When a Mn-for-Cu substitution (Mn_Cu) in tetragonal IrCuAl6 (space group P4/mmm) (site fraction 1/4) is calculated with HSE12 (remark: doubtful), the net magnetic moment of the simulation cell (spin only) is 3.804 Bohr magnetons. We ran r²SCAN+D3(BJ) on Se substituting for Br in K4OBr2 (space group I4/mmm) (1 in 10) and found that its net magnetic moment of the simulation cell (spin only) is 1 Bohr magnetons and its highest spin magnetic moment among all atomic sites is 0.211 Bohr magnetons. We ran r²SCAN+D3(BJ) on a Se-for-Br substitution (Se_Br) in hexagonal YHBrI (space group P63mc) (site fraction 1/8) (remark: doubtful: the moment doesn't fit the electron count, so bands are partly filled on this k-mesh) and found that its net magnetic moment of the simulation cell (spin only) is 0.892 Bohr magnetons and its highest spin magnetic moment among all atomic sites is 0.387 Bohr magnetons. When a Cr-for-Si substitution (Cr_Si) in ZnSiO3 ilmenite (site fraction 1/8) is calculated with optPBE-vdW, the net magnetic moment of the simulation cell (spin only) is 2.001 Bohr magnetons and the highest spin magnetic moment among all atomic sites is 1.983 Bohr magnetons. When a Sb-for-Se substitution (Sb_Se) (3-fold site) in monoclinic Bi2Se3O10 (space group C2/c) (site fraction 1/6) is calculated with PBEsol, the net magnetic moment of the simulation cell (spin only) is 1 Bohr magnetons and the highest spin magnetic moment among all atomic sites is 0.146 Bohr magnetons. We ran HSE06 on a Te-for-Bi substitution (Te_Bi) (site 1 of 2) in trigonal Rb3KNa2Bi2 (space group P3m1) (site fraction 1/8) and found that its net magnetic moment of the simulation cell (spin only) is 1 Bohr magnetons and its highest spin magnetic moment among all atomic sites is 0.008 Bohr magnetons. We ran r²SCAN on a neutral H interstitial (H_i) in trigonal RbCdInCl6 (space group P312) (27-atom simulation cell) and found that its net magnetic moment of the simulation cell (spin only) is 1 Bohr magnetons and its highest spin magnetic moment among all atomic sites is 0.333 Bohr magnetons. We ran r²SCAN+rVV10 on a W-for-Mn substitution (W_Mn) (next to 4 Co and 4 Mn) in cubic Mn2CoAl (space group F-43m) (site fraction 1/16) and found that its net magnetic moment of the simulation cell (spin only) is 63 Bohr magnetons and its highest spin magnetic moment among all atomic sites is 3.790 Bohr magnetons. We ran PBEsol on a neutral Ca vacancy (V_Ca) in monoclinic Ca2CrTaO6 (space group C2/m) (40-atom simulation cell) (remark: not the ground state) and found that its net magnetic moment of the simulation cell (spin only) is 10 Bohr magnetons and its highest spin magnetic moment among all atomic sites is 2.064 Bohr magnetons. When a P-for-O substitution (P_O) (4-fold site) in orthorhombic SrSnO3 (space group Imma) (x_P = 16.7%) is calculated with r²SCAN, the net magnetic moment of the simulation cell (spin only) is 1 Bohr magnetons and the highest spin magnetic moment among all atomic sites is 0.535 Bohr magnetons. When a S-for-N substitution (S_N) (4-fold site) in monoclinic LiCaMgSiN3 (space group C2/m) (site fraction 1/12) is calculated with r²SCAN, the net magnetic moment of the simulation cell (spin only) is 1 Bohr magnetons and the highest spin magnetic moment among all atomic sites is 0.070 Bohr magnetons. When a neutral Co-on-Al antisite in Hf3RhCoCuAl3 (space group P-6) (27-atom cell) is calculated with r²SCAN (remark: doubtful: the cells may be in different spin or electronic states, so their differences needn't come from the stated change), the net magnetic moment of the simulation cell (spin only) is 2.8 Bohr magnetons. When a neutral B vacancy (V_B) in monoclinic MgB2F8 (space group C2/m) (33-atom simulation cell) is calculated with r²SCAN+D3(BJ), the net magnetic moment of the simulation cell (spin only) is 1 Bohr magnetons and the highest spin magnetic moment among all atomic sites is 0.501 Bohr magnetons. When Sb substituting for Ti in Tl3TiOF5 (space group P1) (1 in 4) is calculated with PBEsol, the net magnetic moment of the simulation cell (spin only) is 1 Bohr magnetons. We ran mBEEF on an Ir-for-Zr substitution (Ir_Zr) in tetragonal ZrSiO4 (space group I41/amd) (site fraction 1/6) and found that its net magnetic moment of the simulation cell (spin only) is 0.999 Bohr magnetons and its highest spin magnetic moment among all atomic sites is 0.705 Bohr magnetons. When O substituting for Cl (site 2 of 4) in GaAlCl4 (space group P21/c) (1 in 16) is calculated with LDA, the net magnetic moment of the simulation cell (spin only) is 1 Bohr magnetons and the highest spin magnetic moment among all atomic sites is 0.388 Bohr magnetons. We ran PBEsol on a Cl-for-O substitution (Cl_O) in double perovskite Sr2CoNbO6 (space group Fm-3m) (site fraction 1/24) (remark: doubtful: the moment doesn't fit the electron count, so bands are partly filled on this k-mesh) and found that its net magnetic moment of the simulation cell (spin only) is 3.442 Bohr magnetons and its highest spin magnetic moment among all atomic sites is 2.623 Bohr magnetons. We ran LDA on Fe substituting for Mn in a sheet of MnS2 (8.33% Fe) (remark: doubtful: the moment doesn't fit the electron count, so bands are partly filled on this k-mesh) and found that its net magnetic moment of the simulation cell (spin only) is 29.22 Bohr magnetons and its highest spin magnetic moment among all atomic sites is 2.584 Bohr magnetons. When a Hf-for-Lu substitution (Hf_Lu) in cubic Lu3Al5O12 (space group Ia-3d) (site fraction 1/12) is calculated with r²SCAN, the net magnetic moment of the simulation cell (spin only) is 1 Bohr magnetons and the highest spin magnetic moment among all atomic sites is 0.381 Bohr magnetons. We ran PBEsol on neutral Al on the Ni site (Al_Ni) in inverse spinel NiAl2O4 (space group Imma) (28-atom simulation cell) and found that its net magnetic moment of the simulation cell (spin only) is 5 Bohr magnetons and its highest spin magnetic moment among all atomic sites is 1.414 Bohr magnetons. We ran TM on a Ge-for-Al substitution (Ge_Al) in monoclinic HAlSO5 (space group C2/c) (site fraction 1/4) and found that its net magnetic moment of the simulation cell (spin only) is 1 Bohr magnetons and its highest spin magnetic moment among all atomic sites is 0.389 Bohr magnetons. When F substituting for O (site 3 of 7) in GeSi4O10 (space group Cm) (1 in 20) is calculated with PBEsol, the net magnetic moment of the simulation cell (spin only) is 1 Bohr magnetons and the highest spin magnetic moment among all atomic sites is 0.173 Bohr magnetons. We ran optB88-vdW on a Na-on-Sc substitution in Sc$_{6}$WO$_{12}$ (space group R$\bar{3}$) (16.7% Na) and found that its net magnetic moment of the simulation cell (spin only) is 2 Bohr magnetons and its highest spin magnetic moment among all atomic sites is 0.658 Bohr magnetons. When a Ni-for-Mg substitution (Ni_Mg) in rock-salt MgSe (space group Fm-3m) (site fraction 1/27) is calculated with PBEsol+SOC, the net magnetic moment of the simulation cell (spin only) is 1.993 Bohr magnetons, the highest spin magnetic moment among all atomic sites is 1.228 Bohr magnetons and the largest magnitude of the atomic orbital moment μL is 0.119 Bohr magnetons.